| Formula | Space group | Theory | Volume in a learned potential, at its own relaxed structure [Å³ per atom] | Formation energy in a learned potential, at its own relaxed structures [eV per atom] | Energy above rivals in a learned potential, at its own relaxed structures [meV per atom] |
|---|---|---|---|---|---|
| Co2Si3 | P-3m1, No. 164 | the learned potential PET-OMATPES, at its own relaxed structure and not DFT's | 11.66 | -0.380 | 62 |